VRuCu2 intermetallic (No. 123) by MACE-MPA-0 (machine-learned potential) => formation energy 0.0 eV per atom
WRuCo2 (P4/mmm) by optB88-vdW (remark: without LO-TO splitting) => highest zone-center phonon frequency 244 cm⁻¹
GaIn5Se3S3 (No. 156), +2.25% biaxial strain in the (0001) plane, other dimensions held by PET-OMAD-S+D3(BJ) (machine-learned potential) => lowest optical phonon at the zone centre (negative if imaginary) 17.98 cm⁻¹
In7As2Sb5 (R3m), +1.5% uniaxial strain along [11-20], other dimensions held by r2SCAN meta-GGA => lowest optical phonon at the zone centre (negative if imaginary) 21.43 cm⁻¹